{"formula": "gaseous SiCl2(C2H4)", "case": "name: dichloro(ethylene)silicon", "xc": "ωB97X-D3(BJ)", "Si–Cl distance (center to ligand) [Å]": 2.028, "Si–C distance (center to ligand) [Å]": 1.809, "C2H4-Si-Cl angle [degrees]": 125, "Cl–Si–Cl interatomic angle [°]": 110}